DFT (r2SCAN) predicts that ZrNb4S8 [P63/mmc] has a reflectance at a wavelength of 450 nm of 35 %, a reflectance at a wavelength of 550 nm of 40 %, a reflectance at a wavelength of 633 nm of 37 % and a reflectance at a wavelength of 650 nm of 37 %.

DFT (r2SCAN) gives tetragonal Sn2PdRuSr [P4/nmm, no. 129] a shortest Ru–Sn bond length of 2.62 Å, a shortest Pd–Sn bond length of 2.70 Å and a shortest Sr–Ru bond length of 3.41 Å.

DFT (r2SCAN) gives Ni3Pt2Cu3 [Pmmm] an abs(m_spin) on Pt (SOC) of 0.19 μ_B and a net spin moment with SOC of 2.66 μB per formula unit.

DFT (r2SCAN) gives rhombohedral In2ScNaF6 [R3m, no. 160] a convex hull distance ΔE_hull of 60 meV per atom, a cohesive energy (E_coh) of 4.53 eV atom⁻¹ and a ρ_calc of 4.24 g/cm³.

DFT (r2SCAN) predicts that monoclinic AuAgP3 [C2/m, no. 12] has a conduction-band effective mass of 0.22 m_e.

DFT (r2SCAN) predicts that V2FeRu3 [P4/mmm] has an E_form of -0.25 eV atom⁻¹.

DFT (r2SCAN) gives orthorhombic Ga6Ir5Rh [Cmmm, no. 65] an avg. Bader charge (Rh) of -0.55 e, an avg. Bader charge (Ir) of -0.90 e and an avg. Bader charge (Ga) of 0.84 e.

DFT (r2SCAN) gives orthorhombic Sn3Pd2RhYLa2 [Amm2, no. 38] a shear modulus G of 42.0 GPa, a modulus of elasticity of 110 GPa, a Poisson's ratio σ of 0.31, a ρ_calc of 8.34 g/cm³, a bulk modulus (K) of 96.1 GPa and a universal anisotropic index of 0.20.

DFT (r2SCAN) predicts that Mn17Si2C4 [P21/m] has a shortest Mn–C bond length of 1.97 Å, a shortest Mn–Si bond length of 2.32 Å and a smallest manganese–manganese separation d_min of 2.39 Å.

DFT (r2SCAN) gives orthorhombic SnAg5Sr6 [Cmmm, no. 65] a ρλ along the worst axis of 25.7 ×10⁻¹⁶ Ω m².

hybrid DFT (HSE06) predicts that cubic PbAuGd [F-43m, no. 216] has a computed band-gap energy of 0.00 eV.

DFT (r2SCAN) predicts that orthorhombic Zr5Si2Te2 [Cmce, no. 64] has an abs. cross section per particle volume (small sphere in water, 400–700 nm) of 16 μm²/μm³ and an abs. cross section per particle volume (small sphere in water, 700–1350 nm) of 5.6 μm²/μm³.

DFT (r2SCAN) predicts that KAsOF4 [P21/c] has an energy separation between the two highest valence bands of 0.00 eV.

hybrid DFT (HSE06) gives monoclinic NiCrO5P [C2/c, no. 15] a maximum absolute local magnetic moment on Cr (atomic-sphere integration) of 2.46 μ_B and a maximum absolute local magnetic moment on Ni (atomic-sphere integration) of 1.70 μ_B.

r²SCAN+U gives orthorhombic Mn2CuO4 [Imma, no. 74] a shortest Mn–O bond length of 1.92 Å and a shortest Cu–O bond length of 2.01 Å.

DFT (r2SCAN) predicts that Mg4HfPt5 [P4/mmm] has a Hf 5d PDOS at EF (states/eV/Hf atom) of 0.70 and a Pt 5d PDOS at EF (states/eV/Pt atom) of 0.28.